HSE06 hybrid DFT predicts that an aluminum atom occupying a beryllium lattice site in Li2BeSiTe4 (I-4) (1 in 4) has a calculated maximum bandgap in the neighbourhood of the Fermi energy of 2.016 eV and a calculated gap between the highest occupied and lowest unoccupied levels of 0.000 eV.

DD-r2SCANH gives ordered GaSe0.375S0.625 (P3m1) a calculated maximum bandgap in the neighbourhood of the Fermi energy of 2.612 eV and a calculated gap between the highest occupied and lowest unoccupied levels of 2.612 eV.